Compound, Symmetry, System, Functional, Remark, Result
SrCdSi, No. 119, -, hybrid DFT (HSE06), without LO-TO splitting, highest-frequency Γ mode without LO–TO splitting 362 1/cm
CaAu2, No. 74, -, DFT (r2SCAN), -, minimum optical phonon frequency ω_min at the Γ point (imaginary modes negative) 40.44 1/cm
Gd3As2Bi, No. 164, -, hybrid DFT (HSE06), -, cell volume per atom 27.6 Å³ per atom
CoNiGe2Si2, No. 166, -, DFT (r2SCAN), -, formation energy from the elements -0.23 eV per atom
TiCoAgCu, No. 99, 4 GPa, OFR2, -, cell volume per atom 13.2 Å³ per atom
Ca4BiSe2I, I4/mmm, -, DFT (LDA), -, formation energy from the elements -1.69 eV per atom
MgCd4SeTe4, Imm2, -, DFT (PBEsol), -, K0 42 GPa
cubic indium(III) nitride, -, -4.5% equibiaxial strain in (110), DFT (PBEsol), -, E_strain 46.64 meV atom⁻¹; avg. in-plane stress (+ = tension) -10.58 GPa
LaCuGa2, R-3m, on the lattice of LaAuGa2, DFT (PBEsol), -, mean density of states in a window of roughly ±0.2 eV centred on EF 0.491 states/eV per atom; mean Fermi speed 5.000 10⁵ m/s
Be2Zn3S4Se, No. 119, [100]–[001] shear strain: +3.6%, DFT (PBEsol), -, E_strain 3.970 meV atom⁻¹; shear stress σs 2.002 GPa
YZrZnCd, No. 139, -, HSE12s, -, computed energy band gap 0.00 eV
CaPbGa2O5, Cm, -, TM, doubtful: the cell isn't fully relaxed, formation energy from the elements -2.00 eV per atom